Simulation summary

Crystal	Theory	Remark	log10 of the forward rate coefficient in s⁻¹ at 200 °C	log10 of the forward rate coefficient in s⁻¹ at 300 °C	log10 of the forward rate coefficient in s⁻¹ at 400 °C	Base-10 logarithm of the per-site reverse rate constant in s⁻¹ at 300 °C and unit coverages
the reaction Ru(C2H4)Cp(CO)2* → RuCp(CO)2* + C2H4* on Ru(10-15)	harmonic transition-state theory on rev-vdW-DF2	this method missed its lab check on barriers; the saddle is mainly another motion than the bond's breaking	12.1	12.2	12.4	3.8